Simulation summary

Calculations on the recoil ejection of SiHF from the surface of Si(110), with one H on each top Si atom, then modified (added HF: 0.8 per nm²) (kick along the outward normal to the group SiHF as a whole, which has 2 Si-Si bonds to the surface and whose Si lies 1.45 Å below the highest atom, 1.25 nm² cell at 0 K) with r2SCAN+rVV10 on r2SCAN geometries (remark: the same calculation in r2SCAN missed its lab check on differences between elements' cohesive energies) yield a frozen-geometry removal energy E_rem of neutral SiHF of 4.90 eV.